First-principles data

- (100) V₃Ca₂O₈ surface (C2/m), against: GaAs: r²SCAN+rVV10 semilocal ionisation energy 1.89 eV, semilocal electron affinity 1.54 eV
- (110) chalcopyrite BeGeP₂ surface, atoms: as cut: r²SCAN+rVV10 semilocal ionisation energy 5.37 eV, semilocal electron affinity 4.27 eV
- (0001) Ga₂MgTe₄ surface (P3̄m1): r²SCAN+rVV10 semilocal ionisation energy 4.65 eV, semilocal electron affinity 4.22 eV
- CdAs2 (I4122), (411) surface: r²SCAN+rVV10 semilocal ionisation energy 5.13 eV, semilocal electron affinity 4.51 eV
- gugiaite (BeCa₂Si₂O₇), (001) surface: r²SCAN+rVV10 semilocal ionisation energy 3.32 eV, semilocal electron affinity -2.44 eV
- (101̄0) MoSc₂O₆ surface (P321), against: water: r²SCAN+rVV10 (remark: a learned potential puts a cut that couldn't be used 0.10 J/m² lower) semilocal ionisation energy 8.41 eV, semilocal electron affinity 5.73 eV
- (110) ordered Mg₀.₂₅Hg₀.₇₅Te surface (P4̄3m), against: CdTe: r²SCAN+rVV10 semilocal ionisation energy 5.31 eV, semilocal electron affinity 4.94 eV
- (100) Sn₂Bi₂S₅ surface (Pnma): r²SCAN+rVV10 semilocal ionisation energy 5.20 eV, semilocal electron affinity 4.18 eV
- (211) Ca₂Cl₃F surface (Ibam): r²SCAN+rVV10 semilocal ionisation energy 7.26 eV, semilocal electron affinity 1.83 eV
- (102) Zn₂CdMgSe₄ surface (I4̄): r²SCAN+rVV10 semilocal ionisation energy 6.11 eV, semilocal electron affinity 4.17 eV
- (102̄) Nb₃InO₉ surface (P2₁/m): r²SCAN+rVV10 (remark: about 0.4 eV less on a face of like energy; the crystal distorts in a learned potential) semilocal ionisation energy 7.90 eV, semilocal electron affinity 4.85 eV
- ScGa3N4 (Cm), (010) surface, atoms: as cut: r²SCAN+rVV10 semilocal ionisation energy 5.48 eV, semilocal electron affinity 2.90 eV
- (101̄0) 2H-CoAgO₂ surface (P6₃/mmc), against: water: r²SCAN+rVV10 semilocal ionisation energy 5.42 eV, semilocal electron affinity 4.33 eV
- (101) HgCu₂SiTe₂Se₂ surface (C2): r²SCAN+rVV10 semilocal ionisation energy 4.99 eV, semilocal electron affinity 4.62 eV
- (510) CuSr₂F₆ surface (Cmce): r²SCAN+rVV10 semilocal ionisation energy 6.03 eV, semilocal electron affinity 4.59 eV
- (010) V₂BaO₆ surface (C222), atoms: as cut: r²SCAN+rVV10 semilocal ionisation energy 5.39 eV, semilocal electron affinity 2.28 eV